Computed values

compound	space group	case	theory	result	experiment
BaSnF6	R-3	-0.75% biaxial strain in the (0001) plane	DFT-r2SCAN	lattice constant a 7.330 Å; lattice constant c 7.397 Å; density 5.355 g/cm³; mean distance to the nearest neighbour 2.080 Å; shortest distance from Ba to its first shell of neighbours 2.766 Å; longest distance from Ba to its first shell of neighbours 2.913 Å	unstrained BaSnF6 (KOsF6 type, R-3): a = 7.428, c = 7.418 Å
ordered Sn0.25Si1.25Ge0.5C	Cm	(010) in-plane biaxial strain of +2.25%	DFT-r2SCAN	lattice constant a 18.13 Å; lattice constant b 3.367 Å; lattice constant c 6.118 Å; density 4.229 g/cm³; mean distance to the nearest neighbour 2.042 Å; shortest distance from Si to its first shell of neighbours 1.879 Å	-
K2Sr8Si3S5	Fmm2	-	DFT-r2SCAN	lattice constant a 12.21 Å; lattice constant b 16.02 Å; lattice constant c 11.10 Å; density 3.132 g/cm³; mean distance to the nearest neighbour 2.863 Å	-
barium titanium lead oxide Ba2TiPbO6	P4/mmm	-	DFT-PBEsol	lattice constant a 5.815 Å; lattice constant c 4.151 Å; density 7.402 g/cm³; mean distance to the nearest neighbour 2.179 Å	-